Calculated properties

Calculations on the (010) surface of Rh$_{2}$BaSi$_{2}$ [P2$_{1}$/c] (10.0 Å slab) with DFT (PBEsol) yield an electron work function of 3.51 eV. Calculations on AlWMo$_{3}$Nb [Cm] with HSE12s yield a DOS near E$_{F}$ (about ±0.4 eV) of 0.524 states/eV per atom and a mixing enthalpy with respect to C2/m Mo$_{4}$WAl and C2/m Nb$_{4}$WAl of -4.395 meV atom⁻¹. With r2SCAN meta-GGA, we obtain for the point defect Cd$_{\mathrm{Nb}}$ (site 2 of 2) in monoclinic niobium ditelluride (site fraction 1/9) a DOS near E$_{F}$ (about ±0.4 eV) of 0.512 states/eV per atom. With mBEEF, we obtain for the point defect Ti$_{\mathrm{Ta}}^{×}$ in NbTaTi$_{2}$C$_{3}$ [R3m] (cell size N$_{atoms}$ = 28) a DOS near E$_{F}$ (about ±0.4 eV) of 0.532 states/eV per atom. Calculations on the (100) surface of Ni$_{5}$O$_{8}$ [C2/m] (13.5 Å slab) with HSE06 hybrid DFT (remark: not the ground state) yield a γ$_{surf}$ of 0.62 J m-2. Calculations on awaruite (FeNi$_{3}$) with vdW-DF-cx yield a DOS near E$_{F}$ (about ±0.4 eV) of 0.873 states/eV per atom, a spin polarisation in the vicinity of the Fermi level of -58.67 % and a largest atomic spin magnetic moment of 2.897 μ_B. Experimentally, it has an ordered moment of 2.99 μB (Cu3Au type, for Fe, ordered state). With mBJ, we obtain for magnesium scandium selenide spinel a direction-averaged hole mass m$_{h}$ (harmonic mean) of 0.557 m_0. With HSE06 hybrid DFT, we obtain for the (10$\bar{1}$0) surface of Mo$_{3}$RbSe$_{3}$ [P6$_{3}$/m] (8.0 Å slab) a calculated energy band gap of 0.00 eV. Calculations on Zn$_{3}$AlMn$_{4}$ [I4/mmm] with r2SCAN meta-GGA yield a V/N of 13.8 Å3/atom. Calculations on SnPt$_{5}$ [Cmmm] with optB86b-vdW yield a DOS near E$_{F}$ (about ±0.2 eV) of 0.894 states/eV per atom. Calculations on the (100) surface of Sn$_{5}$Ag [Cmmm] (5.0 Å slab) with DFT (PBEsol) yield an electron work function of 4.43 eV. Calculations on a neutral Cu-on-B antisite in CuB2SnO6 [P-1] (30-atom cell) with vdW-DF-cx yield a net μ$_{spin}$ per cell of 3 μ_B and a largest atomic spin magnetic moment of 0.613 μ_B. With vdW-DF, we obtain for the (110) surface of NiYLa$_{2}$ [P4mm] (9.8 Å slab) an electron work function of 2.05 eV. Calculations on a sheet of BeSe with vdW-DF-cx yield an electron affinity (EA) of 2.77 eV. With HSE12s, we obtain for the point defect N$_{\mathrm{P}}$ (site 3 of 3) in Ga$_{8}$P$_{7}$As [R3] (site fraction 1/14) a calculated largest eigenvalue gap in the neighborhood of the Fermi level of 0.670 eV and a calculated E$_{LUMO}$ − E$_{HOMO}$ of 0.670 eV. With DFT (PBEsol), we obtain for the point defect Pb$_{\mathrm{i}}^{×}$ in Cd$_{5}$PbS$_{2}$Se$_{4}$ [Cm] (cell size N$_{atoms}$ = 36) a calculated largest eigenvalue gap in the neighborhood of the Fermi level of 0.337 eV and a calculated E$_{LUMO}$ − E$_{HOMO}$ of 0.337 eV. With r2SCAN meta-GGA, we obtain for a neutral Cu vacancy (14-fold site) in Mg5RhCu4 [P4/mmm] (40-atom cell) a mean radial displacement of the defect's first coordination shell (positive outward) of -0.005 Å and a displacement d$_{max}$ of the most displaced host atom of 0.076 Å. With r²SCAN0, we obtain for Na$_{3}$Cs$_{3}$As$_{2}$ [R$\bar{3}$m] a calculated energy band gap of 1.53 eV. With HSE06 hybrid DFT, we obtain for Cd substituting for Ga in Ba2PtPdGa6 [R-3m] (1 in 18) a substitutional energy of 0.36 eV. Calculations on Mg substituting for Zn (site 2 of 3) in CdZn3S2Se2 [Pm] (1 in 12) with evGW0@r²SCAN yield a calculated largest eigenvalue gap in the neighborhood of the Fermi level of 2.655 eV and a calculated E$_{LUMO}$ − E$_{HOMO}$ of 2.655 eV. Calculations on a (001)-oriented film of Cu$_{5}$Pt$_{6}$Sb (ca. 12 Å thick, in the ordered crystal's own setting) with DFT (PBEsol) yield an electron work function of 5.22 eV. Calculations on the (010) surface of HgK$_{2}$Te$_{2}$ [C2/m] (7.0 Å slab) with DFT (PBEsol) yield an electron affinity (EA) of 3.01 eV. Calculations on the (010) surface of Al$_{6}$PAs$_{5}$ [Cm] (6.0 Å slab) with DFT (PBEsol) yield an ionization potential of 5.45 eV. With vdW-DF3-opt1, we obtain for the (001) surface of CuTa [P4/nmm] (15.1 Å slab) a calculated energy band gap of 0.00 eV.